DFT results

When SiSeS [I2_12_12_1] is calculated with r2SCAN, the formation energy from the elements is -0.62 eV atom⁻¹.

We ran r2SCAN on Pt3Hg2Pb [P6/mmm] and found that its formation energy from the elements is -0.19 eV atom⁻¹.

When Tl2PbP4O12 [I-4] is calculated with r2SCAN, the formation energy from the elements is -2.09 eV atom⁻¹.

When α-HC(NH2)2SnI3 [Amm2] is calculated with r2SCAN+rVV10, the formation energy from the elements is -0.37 eV atom⁻¹.